We ran ωB97M-V//r²SCAN+rVV10 on the reaction O-H* + Hf(NMe2)4 → O-Hf(NMe2)3* + HNMe2 (Hf(NMe2)4 = tetrakis(dimethylamido)hafnium) at a full inhibitor layer of 1,2,4-triazole (bound by triazole + OH* → C2H2N3* + H2O; 4.2 per nm²) on amorphous HfO$_2$ surface bearing 6.7 OH groups per nm² (simulation cell cross-section 1.19 nm²) (remark: not checked against measurements; one patch of a glass that a learned potential made) and found that its E$_{TS}$ − E(separated reactants) is -0.06 eV, its reaction barrier from the adsorbed state is 1.40 eV and its inhibitor-induced shift in transition-state energy (inhibited minus uninhibited surface, each at its best site) is 2.07 eV. We ran RPBE//rev-vdW-DF2 on the reaction MoCp2* → Mo(Cp)* + (Cp)* on Si-terminated tetragonal MoSi2(112) (remark: this method puts whole depositions too far uphill; the surface itself rearranges) and found that its reaction energy with each species adsorbed separately is -2.09 eV. We ran LAK on r²SCAN geometries on an O atom (bonded to 1 Ga and 3 Zn; 2.89 Å from the defect) at an O vacancy holding two H (charge +2; as one H on metal and a hydroxyl; the missing O was bonded to 3 In and 1 Ga; nearest metals In at 2.1 Å, In at 2.2 Å, Ga at 2.3 Å, In at 2.4 Å and Ga at 3.4 Å) in non-crystalline InGaZnO$_4$ (remark: such values missed their lab check; a learned potential made the glass; the sign means little, as η is near 1) and found that its ¹⁷O QCC (C_Q) is 3.92 MHz. When the aqueous equilibrium [Ce(C2H3O2)(H2O)7]²⁺ + C2H3O2⁻ ⇌ [Ce(C2H3O2)2(H2O)6]⁺ + H2O (ligand, in any protonation state: acetate) is calculated with PBE0-D3(BJ)/SMD//B3LYP-D4 with 12 explicit outer waters (remark: the same calculation in ωB97M-V/SMD missed its lab check; the method's mean absolute error on like measurements is 2.2 log units), the log10 of the association constant at 25 °C is 4.5. When the reaction GeH2(g) + H* → GeH3* (insertion in a surface bond) at a surface Si atom on H-covered Si(001)-2×1 (2.36 nm² cell) is calculated with r²SCAN+rVV10, the ZPE correction to the activation barrier, relative to the adsorbed state is -0.04 eV, the zero-point vibrational energy (ZPVE) correction to the TS energy, relative to the separated reactants is 0.04 eV, the ZPE(adsorbed state before reaction) − ZPE(separated reactants) is 0.09 eV and the ΔE$_{ZPE}$ of the product state, referenced to the separated reactants is 0.13 eV. We ran transition-state theory on rev-vdW-DF2//r²SCAN+rVV10 on TiBr4 adsorbed on amorphous SiO$_2$ surface bearing 4.1 OH groups per nm² (A = 1.45 nm², P = 10 Pa) (remark: not checked against measurements; one patch of a glass that a learned potential made; the reference surface relaxed to a lower form; the slab has a lower form) and found that its log10 of the fractional coverage of physisorbed or chemisorbed intact molecules in equilibrium with the gas at 250 °C, not counting reactions is -8.6. When the aqueous-phase reaction between HF and Ge(OH)(GeH$_3$)(SiH$_3$)$_2$ forming GeF(OH)(GeH$_3$)(SiH$_3$) and SiH$_4$ (1 M undissociated species in pure water, implicit solvent only) is calculated with ωB97M-V/SMD//B3LYP-D4 (remark: checked against only a few measurements; the continuum hydrates HF too weakly), the Δ$_r$G(25 °C) is -60.8 kJ mol⁻¹ and the change in electronic energy on reaction is -52.3 kJ mol⁻¹. When a surface Rh atom (bonded to 9 Rh, and to N of the adsorbate; 0.1 Å above the adsorbate-free surface's top heavy atom) beside reacted SiH(NMe2)3 (split into C6H18N3Si (on Rh) and H (on Rh)) on pristine Rh(111) (adsorbed at a surface density of 1.01 × 10¹⁴ per cm²) is calculated with RPBE ΔSCF on r²SCAN+rVV10 geometries (remark: its lab check passed, but had no case like this; other products may be lower), the binding energy of the Rh 3d5/2 photoemission line (zero at the Fermi level, calibrated using one measured line) is 307.13 eV and the ΔE$_B$(Rh 3d5/2) relative to the substrate line is -0.09 eV. When the reaction C (second layer) + Si (top layer) → C (top layer) + Si (second layer) (direct exchange between the top two layers; the two bonded atoms swap places directly, with no adatom or vacancy to help) on biaxially strained Cl-covered Si(001)-(2×1), ε = +3.0% (periodic surface cell, 2.51 nm²) is calculated with transition-state theory on r²SCAN+rVV10 (remark: not checked against measurements), the log10 of the rate constant in s⁻¹ at 400 °C is -4.8, the log10 of the rate constant in s⁻¹ at 600 °C is -0.6, the log10 of the rate constant in s⁻¹ at 800 °C is 2.0 and the log10 of the rate constant in s⁻¹ at 1000 °C is 3.8. We ran HSE06-D3(BJ)//r²SCAN+rVV10 on the reaction OH* + CF3COOH → O2CCF3* + H2O (surface group's replacement) on hydroxylated (111) surface of bixbyite-type In$_2$O$_3$, bearing 3.4 bridging OH groups per square nanometre (periodic surface cell, 1.78 nm²) (remark: not checked against measurements) and found that its reaction energy ΔE, separated reactants → separated products, at the most favorable site found is -1.21 eV. When the etch step (*N)2(*NH)Si(OH) + H2O(g) → (*N)2Si(OH)2···*NH2 (H2O adding across the Si-N back bond (to *NH)) on β-Si$_3$N$_4$(0001) with surface group densities of 6.0 nm⁻² for NH$_2$ and 6.0 nm⁻² for NH (supercell cross-section 1.50 nm²) is calculated with r²SCAN+rVV10 (remark: not checked against measurements), the reactant adsorption energy (negative if bound) is -0.56 eV and the relative energy of the product (separated reactants = 0) is 0.96 eV. When a freestanding (101)-oriented ZrO$_2$ thin film 8 cation layers thick, cut from the ferroelectric orthorhombic Pca2_1 phase (c as the polar axis, biaxial strain of +3%, no adsorbates) is calculated with r²SCAN+rVV10 (remark: not checked against measurements; it may have no barrier to the lower form; only metastable), the average cation Bader charge in cation layer 1 (counted from the positive polar surface) is 2.58 e, the average cation Bader charge in cation layer 2 (counted from the positive polar surface) is 2.67 e, the average cation Bader charge in cation layer 3 (counted from the positive polar surface) is 2.67 e, the average cation Bader charge in cation layer 4 (counted from the positive polar surface) is 2.68 e, the average cation Bader charge in cation layer 5 (counted from the positive polar surface) is 2.69 e and the average cation Bader charge in cation layer 6 (counted from the positive polar surface) is 2.69 e. When an O atom (bonded to 3 In and 1 Zn; 2.90 Å from the defect) at interstitial H (charge +1; as a hydroxyl; nearest metals In at 2.5 Å, In at 2.7 Å, In at 2.7 Å, Zn at 2.8 Å and Zn at 3.0 Å) in amorphous In-Ga-Zn-O (In:Ga:Zn = 5:1:6) is calculated with HSE06 on r²SCAN geometries (remark: such values missed their lab check; a learned potential made the glass), the ¹⁷O QCC (C_Q) is 3.36 MHz. We ran LAK + Boltzmann transport with a constant mean free path on La$_5$Ru$_2$ (C2/c) (structure optimized with r2SCAN, axes chosen so that a > c > b) (remark: the same calculation in r2SCAN missed its lab check) and found that its single-band carrier concentration at 295 K from the absolute value of the mean R$_H$ is 6.34 ×10²² cm⁻³ and its carrier Hall mobility normalised to a mean free path of 1 nm at 295 K is 0.329 cm²/Vs. When titanium at a Σ = 7 (111) twist boundary in an fcc copper bicrystal (energetically preferred site, 1.16 nm² of boundary area per solute atom) is calculated with r2SCAN, the closest Ti-Cu separation at the solute atom is 2.39 Å, the Ti solute charge from Bader analysis is 1.40 e, the local magnetic moment of the Ti solute from Hirshfeld analysis is 0.00 μ_B and the Voronoi cell volume of the Ti solute is 12.8 Å³. We ran RPBE//r²SCAN+rVV10 on the reaction Zn* + 2 Cl* + 2 CH4(g) → Zn vacancy + Zn(CH3)2(g) + 2 HCl(g) at a top Zn atom (originally bonded to 4 Cl) on (100) facet of δ-ZnCl$_2$ (1.82 nm^2 surface supercell) (remark: r2SCAN+rVV10 missed its lab check on which materials etch) and found that its ΔE$_{overall}$ per atom removed is 4.09 eV. We ran PBEsol + defect scattering theory on a substitutional germanium impurity at the silicon site in Ni$_2$Si (dinickel silicide) (Pnma) (remark: not checked against measurements) and found that its direction-averaged residual resistivity per atomic percent in the dilute limit is 0.362 μΩ cm per at.%. When the gas-phase reaction SeMeEt → SeMe + Et is calculated with a collision-limit estimate on ωB97M(2)//PBE0-D3(BJ) (remark: not checked against measurements), the upper-limit estimate of log10(k$_∞$ / s⁻¹) at T = 200 °C is -10.1, the upper-limit estimate of log10(k$_∞$ / s⁻¹) at T = 300 °C is -5.1 and the upper-limit estimate of log10(k$_∞$ / s⁻¹) at T = 400 °C is -1.5. When polar o-HfO$_2$ with 6.25% of the cations replaced by Al and 1.56% of the O sites left vacant as compensation ((111) thin film, in-plane biaxial strain 0%, one Hf$_{30}$Al$_2$O$_{63}$ quasirandom supercell, homogeneous ferroelectric switching along the polar/spacer layer-exchange path) is calculated with r2SCAN (remark: not checked against measurements; another path to the same state is lower), the ferroelectric switching barrier is 42.7 meV per formula unit. When gaseous WOBr4 (10 Pa in 100 Pa of N2) is calculated with unimolecular rate theory on r²SCAN-D4//PBE0-D3(BJ) (remark: the same calculation in ωB97M-V missed its lab check on main-group rates), the log k upper limit (base 10, k in s⁻¹) for total one-step unimolecular decomposition at 100 °C is -13.8, the log k upper limit (base 10, k in s⁻¹) for total one-step unimolecular decomposition at 200 °C is -7.6, the log k upper limit (base 10, k in s⁻¹) for total one-step unimolecular decomposition at 300 °C is -3.9, the log k upper limit (base 10, k in s⁻¹) for total one-step unimolecular decomposition at 400 °C is -1.4 and the temperature giving an upper bound of 0.01 s⁻¹ on the total first-order rate constant for one-step unimolecular decomposition is 370 °C. When the gas-phase dissociative ionization e⁻ + PH2(OEt) → PH2⁺ + OEt + 2 e⁻ is calculated with r²SCAN-D4//ωB97X-D3(BJ) (remark: not checked against measurements; a structure keeps a stray imaginary mode), the thermochemical onset at 0 K is 13.21 eV. When the gas-phase reaction SiCl3(CH2CH2CH3) + Si(NH2)3 → SiCl2(CH2CH2CH3) + SiCl(NH2)3 (second reactant: a molecular model of a K centre, which is a threefold Si with an unpaired electron; surface modeled: silicon nitride) is calculated with CCSD(T)//ωB97X-D3(BJ) (remark: not checked against measurements), the Δ$_r$H(298 K) is -31.2 kJ mol⁻¹. We ran transition-state theory on optB88-vdW//r²SCAN+rVV10 on the reaction MoCl5 → MoCl4* + Cl* at a full inhibitor layer of 1,3-diisopropylimidazol-2-ylidene (bound by IiPr → C9H15N2* + ½ H2; 1.3 per nm²), less one molecule per cell, on bare W(110) surface (A = 1.48 nm², P = 10 Pa) (remark: not checked against measurements; from a constrained structure, not a true saddle; with estimated vibrations) and found that its log10 of the reverse rate constant in s⁻¹ at 400 °C is 11.2 and its log10 of the reaction probability at 400 °C is 0.0. When Si dangling bond with two Si and one O back bonds near the Si(001)/HfO$_2$ interface (0.6 Å deep in Si, interface 2, bottom Si(001)/HfO$_2$ interface) is calculated with HSE06 (remark: one site in one model; this method failed its lab check), the E(+1/0) − E$_V$, with E$_V$ of Si is 0.32 eV and the E(0/-1) − E$_V$, with E$_V$ of Si is 1.00 eV. When Si-N bond breaking in silicon nitride (modeled by the cluster SiF$_3$-N(SiH$_3$)$_2$) by an aqueous etchant of HF plus H$_3$PO$_4$ (microsolvated by 3 additional H2O, c(preassociated etchant) = 1 mol/L, associative path) is calculated with ωB97M-V/SMD//B3LYP-D4 (remark: this method missed its lab check; ωB97M-V's Si-N barriers are far below those from measured etch rates), the gas-phase electronic contribution to ΔG‡ at 25 °C is -7.2 kJ mol⁻¹, the continuum solvation contribution to the Gibbs energy of activation at 25 °C is 62.3 kJ mol⁻¹, the ZPE contribution to ΔG‡ at 25 °C is -3.5 kJ mol⁻¹, the ΔH$_{therm}$ contribution to ΔG‡(25 °C) is 1.6 kJ mol⁻¹ and the entropy term (-TΔS) of the free energy barrier at 25 °C is -5.4 kJ mol⁻¹. We ran CCSD(T)//ωB97X-D3(BJ) on the gas-phase conversion of MoO$_2$I$_2$ to MoO$_2$(HCOO)I via protonolysis by HCOOH with release of HI (remark: the same calculation in ωB97M-V missed its lab check on transition metals' reaction enthalpies) and found that its Δ$_r$H(298 K) is 25.9 kJ mol⁻¹. We ran PW6B95-D3(BJ)//ωB97X-D3(BJ) on the gas-phase ligand exchange RuCl2(CO)3 + Si2H6 → RuHCl(CO)3 + SiH3SiH2Cl (remark: not checked against measurements) and found that its Δ$_r$H(298 K) is -69.2 kJ mol⁻¹. When 5-atom Ir nucleus on a substrate-free MoS$_2$ monolayer with one S vacancy for every 16 top S sites (lowest total energy among the structures sampled, no cluster-surface reaction) is calculated with rev-vdW-DF2 (remark: the same calculation in r2SCAN+rVV10 missed its lab check; rests on an intact structure that is metastable against reacting with the surface), the energy per atom above the bulk-metal reference is 2.16 eV and the per-atom atomisation energy of the adsorbed cluster into gas-phase atoms, leaving the clean slab is 5.55 eV. We ran LAK on r²SCAN geometries on an In atom (bonded to 6 O at 2.07 to 2.33 Å) in amorphous In-Zn-O with In:Zn = 5:1 (pristine, quenched model 1) (remark: such values missed their lab check, which had only other elements; a learned potential made the glass) and found that its QCC C_Q for In-115 is 334 MHz. When an O atom (bonded to 4 Zn; 3.94 Å from the defect) at an O vacancy (charge 0; the missing O was bonded to 1 In and 3 Zn; nearest metals In at 1.5 Å, Zn at 1.7 Å, Zn at 2.4 Å, Zn at 2.4 Å and In at 3.4 Å) in amorphous In-Zn-O with In:Zn = 1:1 is calculated with r2SCAN (remark: such values missed their lab check; a learned potential made the glass), the ¹⁷O QCC (C_Q) is 2.15 MHz and the asymmetry parameter of the nuclear quadrupole interaction is 0.34. When the gas-phase DI channel e⁻ + NH$_2$F → 2e⁻ + NHF⁺ + H is calculated with r²SCAN-D4//ωB97X-D3(BJ) (remark: not checked against measurements; a ground state's spin is unsure), the thermochemical onset at 0 K is 15.36 eV. We ran r2SCAN on layered hexagonal (held flat) GaN with Be on 4.17% of the cation sites and O on 4.17% of the anion sites (stress-free, one quasi-random Ga46Be2N46O2 cell) (remark: not checked against measurements) and found that its relative energy with respect to the wurtzite phase is 469.6 meV per formula unit.